According to B2GP-PLYP-D3(BJ)//ωB97X-D3(BJ), the ZrF2Cl⁺ + F + 2e⁻ channel in electron ionization of gaseous ZrF3Cl (remark: not checked against measurements) has a thermochemical reaction threshold ΔE(0 K) of 14.56 eV. At the ωB97M-V//ωB97X-D3(BJ) level, the OsO2Cl⁺ + Cl + 2e⁻ channel in electron ionization of gaseous OsO2Cl2 (remark: not checked against measurements) shows a thermochemical reaction threshold ΔE(0 K) of 12.44 eV.